DFT results

* organosilica glass (SiCOH) with Si:CH3 = 3:2 (model composition Si27C18O45H54), one H2O molecule, at the saddle point for passage through one cell's bottleneck, whose centre lies 2 Å from the closest atom of the undistorted glass network, closest approach 2.08 Å between H and H: r²SCAN+rVV10 (remark: the glass is a bond-switching model; a lower path may be missing) 7th highest harmonic normal-mode frequency of the gas species with the glass network fixed 140 cm^-1, 8th highest harmonic normal-mode frequency of the gas species with the glass network fixed 110 cm^-1
* Si44N62H26 model of a-SiN:H with 20% hydrogen content, one CH4 molecule, at rest in the lowest-energy site of one cell, centered 1.91 Å from the nearest atom of the pristine glass, shortest H–H contact 1.91 Å: r²SCAN+rVV10 (remark: the glass is a bond-switching model) 7th highest harmonic normal-mode frequency of the gas species with the glass network fixed 1360 cm^-1, 8th highest harmonic normal-mode frequency of the gas species with the glass network fixed 1330 cm^-1, 9th highest harmonic normal-mode frequency of the gas species with the glass network fixed 1310 cm^-1, 10th highest harmonic normal-mode frequency of the gas species with the glass network fixed 490 cm^-1, 11th highest harmonic normal-mode frequency of the gas species with the glass network fixed 380 cm^-1, 12th highest harmonic normal-mode frequency of the gas species with the glass network fixed 330 cm^-1
* organosilicate glass (SiCOH) with 25% of the bridging O atoms replaced by CH2 (Si32C16O48H32 supercell), one Ne atom, TS, one cell's bottleneck, 8 Si/2 C/6 O ring, center 2.15 Å from nearest pristine-glass atom, min. contact 2.24 Å (Ne–H): r²SCAN+rVV10 (remark: the glass is a bond-switching model) maximum guest harmonic frequency in the frozen-host approximation 260 cm^-1, 2nd largest harmonic wavenumber of the guest species with the host immobilized 170 cm^-1
* amorphous phase of Al2SiO5, one triplet O2 molecule, at one cell's bottleneck, in a ring of 3 Al, 3 Si and 6 O atoms, centred 1.58 Å from the nearest atom of the undisturbed glass, closest contact O to O 2.38 Å, at the transition state: r²SCAN+rVV10 (remark: a learned potential made the glass; bonds of the glass change; the search can miss sites where the gas takes an electron or reacts) maximum guest harmonic frequency in the frozen-host approximation 1540 cm^-1, 2nd largest harmonic wavenumber of the guest species with the host immobilized 330 cm^-1, 3rd highest guest harmonic frequency in the frozen-host approximation 300 cm^-1, 4th highest harmonic normal-mode frequency of the gas species with the glass network fixed 270 cm^-1, 5th highest harmonic normal-mode frequency of the gas species with the glass network fixed 260 cm^-1
* organosilicate glass (SiCOH) with one methyl group to three Si (modelled as Si30C10O55H30), one Kr atom, at one cell's lowest site, centred 2.65 Å from the nearest atom of the undisturbed glass, closest contact Kr to H 2.87 Å, at rest: r²SCAN+rVV10 (remark: the glass is a bond-switching model) maximum guest harmonic frequency in the frozen-host approximation 50 cm^-1, 2nd largest harmonic wavenumber of the guest species with the host immobilized 40 cm^-1, 3rd highest guest harmonic frequency in the frozen-host approximation 30 cm^-1
* P2O5-SiO2 glass with an atomic ratio Si:P of 8:1 (model composition Si32P4O74), one CO molecule, TS geometry, bottleneck site of one supercell, within a ring formed by 9 Si, 1 P and 10 O atoms, centred 2.22 Å from the closest atom of the undistorted network, shortest contact C···O = 2.46 Å: r²SCAN+rVV10 (remark: the glass is a bond-switching model) maximum guest harmonic frequency in the frozen-host approximation 2150 cm^-1, 2nd largest harmonic wavenumber of the guest species with the host immobilized 320 cm^-1, 3rd highest guest harmonic frequency in the frozen-host approximation 270 cm^-1, 4th highest harmonic normal-mode frequency of the gas species with the glass network fixed 200 cm^-1, 5th highest harmonic normal-mode frequency of the gas species with the glass network fixed 140 cm^-1
* amorphous phase of SiO2, one Xe atom, solute at rest in its lowest-energy site in one amorphous cell, centred 3.54 Å from the nearest atom of the solute-free host, minimum solute–host separation r(Xe–O) = 3.58 Å: r²SCAN+rVV10 (remark: a learned potential made the glass) maximum guest harmonic frequency in the frozen-host approximation 50 cm^-1, 2nd largest harmonic wavenumber of the guest species with the host immobilized 30 cm^-1, 3rd highest guest harmonic frequency in the frozen-host approximation 20 cm^-1
* BPSG with an atomic ratio B:P:Si = 3:2:14 (modeled as Si28B6P4O75), one N2 molecule, solute at rest in its lowest-energy site in one amorphous cell, centred 3.13 Å from the nearest atom of the solute-free host, minimum solute–host separation r(N–O) = 2.96 Å: r²SCAN+rVV10 (remark: the glass is a bond-switching model) maximum guest harmonic frequency in the frozen-host approximation 2490 cm^-1, 2nd largest harmonic wavenumber of the guest species with the host immobilized 140 cm^-1, 3rd highest guest harmonic frequency in the frozen-host approximation 120 cm^-1, 4th highest harmonic normal-mode frequency of the gas species with the glass network fixed 80 cm^-1, 5th highest harmonic normal-mode frequency of the gas species with the glass network fixed 40 cm^-1, 6th highest harmonic normal-mode frequency of the gas species with the glass network fixed 40 cm^-1
* amorphous Si28B24N54C8H10 cell representing SiBCN with 8 at.% H, one NH3 molecule, at one cell's bottleneck, in a ring of 6 Si, 3 B, 2 C and 7 N atoms, centred 1.44 Å from the nearest atom of the undisturbed glass, closest contact N to H 1.99 Å, at the transition state: r²SCAN+rVV10 (remark: the glass is a bond-switching model; for the intact gas, which may also react with the glass) 7th highest harmonic normal-mode frequency of the gas species with the glass network fixed 650 cm^-1, 8th highest harmonic normal-mode frequency of the gas species with the glass network fixed 460 cm^-1, 9th highest harmonic normal-mode frequency of the gas species with the glass network fixed 390 cm^-1, 10th highest harmonic normal-mode frequency of the gas species with the glass network fixed 280 cm^-1, 11th highest harmonic normal-mode frequency of the gas species with the glass network fixed 200 cm^-1
* Si36F8O68 model of FSG (SiOF) containing 7 atom % F, one H2O molecule, solute at rest in its lowest-energy site in one amorphous cell, centred 2.85 Å from the nearest atom of the solute-free host, minimum solute–host separation r(H–F) = 1.93 Å: r²SCAN+rVV10 (remark: the glass is a bond-switching model) 7th highest harmonic normal-mode frequency of the gas species with the glass network fixed 180 cm^-1, 8th highest harmonic normal-mode frequency of the gas species with the glass network fixed 110 cm^-1, 9th highest harmonic normal-mode frequency of the gas species with the glass network fixed 80 cm^-1
* a-SiCN:H with 39 at.% H (modeled as Si36N22C28H54), one H2 molecule, at rest in the lowest-energy site of one cell, centered 2.4 Å from the nearest atom of the pristine glass, shortest H–H contact 2.39 Å: r²SCAN+rVV10 (remark: the glass is a bond-switching model) maximum guest harmonic frequency in the frozen-host approximation 4300 cm^-1, 2nd largest harmonic wavenumber of the guest species with the host immobilized 360 cm^-1, 3rd highest guest harmonic frequency in the frozen-host approximation 340 cm^-1, 4th highest harmonic normal-mode frequency of the gas species with the glass network fixed 210 cm^-1, 5th highest harmonic normal-mode frequency of the gas species with the glass network fixed 150 cm^-1
* amorphous SiOCN with 11% H (modelled as Si40O40N18C10H14), one CO2 molecule, at one cell's bottleneck, in a ring of 11 Si, 1 C, 3 N and 7 O atoms, centred 2.17 Å from the nearest atom of the undisturbed glass, closest contact C to H 2.32 Å, at the transition state: r²SCAN+rVV10 (remark: the glass is a bond-switching model; for the intact gas, which may also react with the glass) maximum guest harmonic frequency in the frozen-host approximation 2410 cm^-1, 2nd largest harmonic wavenumber of the guest species with the host immobilized 1350 cm^-1, 3rd highest guest harmonic frequency in the frozen-host approximation 640 cm^-1, 4th highest harmonic normal-mode frequency of the gas species with the glass network fixed 620 cm^-1, 5th highest harmonic normal-mode frequency of the gas species with the glass network fixed 170 cm^-1, 6th highest harmonic normal-mode frequency of the gas species with the glass network fixed 150 cm^-1
* a-Si:H with C_H = 10 at.% (simulation cell: H12Si108), one triplet O2 molecule, solute at rest in its lowest-energy site in one amorphous cell, centred 2.22 Å from the nearest atom of the solute-free host, minimum solute–host separation r(O–H) = 2.35 Å: r²SCAN+rVV10 (remark: a learned potential made the glass; the search can miss sites where the gas takes an electron or reacts; for the intact gas, which may also react with the glass) maximum guest harmonic frequency in the frozen-host approximation 1450 cm^-1, 2nd largest harmonic wavenumber of the guest species with the host immobilized 170 cm^-1, 3rd highest guest harmonic frequency in the frozen-host approximation 130 cm^-1, 4th highest harmonic normal-mode frequency of the gas species with the glass network fixed 100 cm^-1, 5th highest harmonic normal-mode frequency of the gas species with the glass network fixed 80 cm^-1, 6th highest harmonic normal-mode frequency of the gas species with the glass network fixed 60 cm^-1
* amorphous phase of Si4O5N2, one CH4 molecule, at one cell's bottleneck, in a ring of 9 Si, 2 N and 7 O atoms, centred 1.94 Å from the nearest atom of the undisturbed glass, closest contact H to N 2.05 Å, at the transition state: r²SCAN+rVV10 (remark: a learned potential made the glass) 7th highest harmonic normal-mode frequency of the gas species with the glass network fixed 1390 cm^-1, 8th highest harmonic normal-mode frequency of the gas species with the glass network fixed 1370 cm^-1, 9th highest harmonic normal-mode frequency of the gas species with the glass network fixed 1340 cm^-1, 10th highest harmonic normal-mode frequency of the gas species with the glass network fixed 850 cm^-1, 11th highest harmonic normal-mode frequency of the gas species with the glass network fixed 520 cm^-1, 12th highest harmonic normal-mode frequency of the gas species with the glass network fixed 470 cm^-1
* hydrogenated amorphous carbon with 36 atomic percent hydrogen (simulated as C96H54), one CO molecule, transition structure at the limiting constriction of one cell, ring size 23 (all C), centered 1.57 Å from the closest atom of the pristine network, guest–host d_min = 2.06 Å for O···H: r²SCAN+rVV10 (remark: the glass is a bond-switching model; for the intact gas, which may also react with the glass) maximum guest harmonic frequency in the frozen-host approximation 2040 cm^-1, 2nd largest harmonic wavenumber of the guest species with the host immobilized 370 cm^-1, 3rd highest guest harmonic frequency in the frozen-host approximation 290 cm^-1, 4th highest harmonic normal-mode frequency of the gas species with the glass network fixed 230 cm^-1, 5th highest harmonic normal-mode frequency of the gas species with the glass network fixed 210 cm^-1
* Si22C22O33H66 model of organosilicate glass (SiCOH) with a methyl-to-silicon ratio of 1, one triplet O2 molecule, at the transition state in the bottleneck of one simulation cell, centered 1.5 Å from the nearest atom of the unperturbed glass, shortest contact O···H 2.47 Å: r²SCAN+rVV10 (remark: the glass is a bond-switching model; the search can miss sites where the gas takes an electron or reacts; the gas only turns or shifts at the saddle; the top is approximate, as no saddle converged) maximum guest harmonic frequency in the frozen-host approximation 1630 cm^-1, 2nd largest harmonic wavenumber of the guest species with the host immobilized 140 cm^-1, 3rd highest guest harmonic frequency in the frozen-host approximation 110 cm^-1, 4th highest harmonic normal-mode frequency of the gas species with the glass network fixed 110 cm^-1, 5th highest harmonic normal-mode frequency of the gas species with the glass network fixed 90 cm^-1
* a-SiCN:H with 21 at.% H (modeled as Si46N32C26H28), one Ar atom, TS, one cell's bottleneck, 8 Si/4 C/4 N ring, center 1.57 Å from nearest pristine-glass atom, min. contact 2.12 Å (Ar–H): r²SCAN+rVV10 (remark: the glass is a bond-switching model) maximum guest harmonic frequency in the frozen-host approximation 290 cm^-1, 2nd largest harmonic wavenumber of the guest species with the host immobilized 140 cm^-1
* a-SiO2 with OH:Si = 1:6 (Si36O75H6 cell), one H2 molecule, solute at rest in its lowest-energy site in one amorphous cell, centred 3.18 Å from the nearest atom of the solute-free host, minimum solute–host separation r(H–O) = 2.96 Å: r²SCAN+rVV10 (remark: the glass is a bond-switching model) maximum guest harmonic frequency in the frozen-host approximation 4350 cm^-1, 2nd largest harmonic wavenumber of the guest species with the host immobilized 280 cm^-1, 3rd highest guest harmonic frequency in the frozen-host approximation 190 cm^-1, 4th highest harmonic normal-mode frequency of the gas species with the glass network fixed 170 cm^-1
* SiCO glass without hydrogen (carbon content 9 at.%, represented by Si42C10O64), one HCl molecule, solute at rest in its lowest-energy site in one amorphous cell, centred 2.96 Å from the nearest atom of the solute-free host, minimum solute–host separation r(H–O) = 1.70 Å: r²SCAN+rVV10 (remark: the glass is a bond-switching model; for the intact gas, which may also react with the glass) maximum guest harmonic frequency in the frozen-host approximation 2450 cm^-1, 2nd largest harmonic wavenumber of the guest species with the host immobilized 630 cm^-1, 3rd highest guest harmonic frequency in the frozen-host approximation 500 cm^-1, 4th highest harmonic normal-mode frequency of the gas species with the glass network fixed 130 cm^-1, 5th highest harmonic normal-mode frequency of the gas species with the glass network fixed 50 cm^-1, 6th highest harmonic normal-mode frequency of the gas species with the glass network fixed 50 cm^-1
* a-SiOₓ (x = 1.5, Si44O66 model), one H2 molecule, at the transition state in the bottleneck of one simulation cell, within a ring of 8 Si and 6 O, centered 2.05 Å from the nearest atom of the unperturbed glass, shortest contact H···O 2.05 Å: r²SCAN+rVV10 (remark: the glass is a bond-switching model) maximum guest harmonic frequency in the frozen-host approximation 4430 cm^-1, 2nd largest harmonic wavenumber of the guest species with the host immobilized 730 cm^-1, 3rd highest guest harmonic frequency in the frozen-host approximation 570 cm^-1, 4th highest harmonic normal-mode frequency of the gas species with the glass network fixed 550 cm^-1, 5th highest harmonic normal-mode frequency of the gas species with the glass network fixed 330 cm^-1
* amorphous phase of Si2N2O, one H2 molecule, solute at rest in its lowest-energy site in one amorphous cell, centred 2.44 Å from the nearest atom of the solute-free host, minimum solute–host separation r(H–O) = 2.21 Å: r²SCAN+rVV10 (remark: a learned potential made the glass) maximum guest harmonic frequency in the frozen-host approximation 4320 cm^-1, 2nd largest harmonic wavenumber of the guest species with the host immobilized 560 cm^-1, 3rd highest guest harmonic frequency in the frozen-host approximation 510 cm^-1, 4th highest harmonic normal-mode frequency of the gas species with the glass network fixed 440 cm^-1, 5th highest harmonic normal-mode frequency of the gas species with the glass network fixed 400 cm^-1, 6th highest harmonic normal-mode frequency of the gas species with the glass network fixed 250 cm^-1
* amorphous phase of La2O3, one H2O molecule, solute at rest in its lowest-energy site in one amorphous cell, centred 2.45 Å from the nearest atom of the solute-free host, minimum solute–host separation r(H–O) = 1.51 Å: r²SCAN+rVV10 (remark: a learned potential made the glass; bonds of the glass change; for the intact gas, which may also react with the glass; the energy may include a settling of the glass) maximum guest harmonic frequency in the frozen-host approximation 2690 cm^-1, 2nd largest harmonic wavenumber of the guest species with the host immobilized 2380 cm^-1, 3rd highest guest harmonic frequency in the frozen-host approximation 1600 cm^-1, 4th highest harmonic normal-mode frequency of the gas species with the glass network fixed 1340 cm^-1, 5th highest harmonic normal-mode frequency of the gas species with the glass network fixed 1000 cm^-1, 6th highest harmonic normal-mode frequency of the gas species with the glass network fixed 880 cm^-1
* amorphous phase of Al2O3, one N2 molecule, solute at rest in its lowest-energy site in one amorphous cell, centred 2.16 Å from the nearest atom of the solute-free host, minimum solute–host separation r(N–O) = 2.36 Å: r²SCAN+rVV10 (remark: a learned potential made the glass; for the intact gas, which may also react with the glass) maximum guest harmonic frequency in the frozen-host approximation 2470 cm^-1, 2nd largest harmonic wavenumber of the guest species with the host immobilized 300 cm^-1, 3rd highest guest harmonic frequency in the frozen-host approximation 260 cm^-1, 4th highest harmonic normal-mode frequency of the gas species with the glass network fixed 190 cm^-1, 5th highest harmonic normal-mode frequency of the gas species with the glass network fixed 160 cm^-1, 6th highest harmonic normal-mode frequency of the gas species with the glass network fixed 50 cm^-1
* amorphous HfO2, one He atom, at one cell's lowest site, centred 2.13 Å from the nearest atom of the undisturbed glass, closest contact He to O 2.24 Å, at rest: r²SCAN+rVV10 (remark: a learned potential made the glass) maximum guest harmonic frequency in the frozen-host approximation 570 cm^-1, 2nd largest harmonic wavenumber of the guest species with the host immobilized 390 cm^-1, 3rd highest guest harmonic frequency in the frozen-host approximation 270 cm^-1
* hydrogenated amorphous silicon carbide (SiC:H) with 42% H (modelled as Si40C44H60), one CH4 molecule, at one cell's lowest site, centred 2.35 Å from the nearest atom of the undisturbed glass, closest contact H to H 1.90 Å, at rest: r²SCAN+rVV10 (remark: the glass is a bond-switching model) 13th highest harmonic normal-mode frequency of the gas species with the glass network fixed 170 cm^-1, 14th highest harmonic normal-mode frequency of the gas species with the glass network fixed 130 cm^-1
* amorphous Al3O3N, one Ar atom, at one cell's lowest site, centred 2.48 Å from the nearest atom of the undisturbed glass, closest contact Ar to O 2.71 Å, at rest: r²SCAN+rVV10 (remark: a learned potential made the glass) maximum guest harmonic frequency in the frozen-host approximation 240 cm^-1, 2nd largest harmonic wavenumber of the guest species with the host immobilized 180 cm^-1, 3rd highest guest harmonic frequency in the frozen-host approximation 100 cm^-1
* amorphous phase of HfSiO4, one N2 molecule, TS geometry, bottleneck site of one supercell, within a ring formed by 4 Hf, 2 Si and 6 O atoms, centred 1.96 Å from the closest atom of the undistorted network, shortest contact N···O = 2.51 Å: r²SCAN+rVV10 (remark: a learned potential made the glass) maximum guest harmonic frequency in the frozen-host approximation 2460 cm^-1, 2nd largest harmonic wavenumber of the guest species with the host immobilized 330 cm^-1, 3rd highest guest harmonic frequency in the frozen-host approximation 320 cm^-1, 4th highest harmonic normal-mode frequency of the gas species with the glass network fixed 190 cm^-1, 5th highest harmonic normal-mode frequency of the gas species with the glass network fixed 170 cm^-1